crystal	space group	system	method	conduction-band effective mass [m0]	observed
LiBS₂	R3m	at a pressure of 8 GPa	PW91	0.44	-
SrAl₂HfO₆	I-42m	-	PBEsol	1.17	-
SrTiO₃	P4mm	-	PBE+SOC	0.53	SrTiO3 (Pm-3m): electron mass 1.3 m_e (density-of-states, degenerate n-type, Schottky barrier tunnelling)
Al₂B₂N₃P	Cm	-	RPBE	0.50	-
4H-SiC	-	ε_biax = -0.8% in the (0001) plane	GFN1-xTB (tight binding)	0.53	unstrained SiC (4H, P63mc): electron mass 0.36 m_e (conductivity)
B₃N₂P	Cm	-	GFN1-xTB (tight binding)	0.72	-
NaLaTi₂O₆	Amm2	+1.8% shear, axes [010] and [001]	AM05	0.81	-
MgLu2O4	I4/mmm	-	PBEsol	0.34	-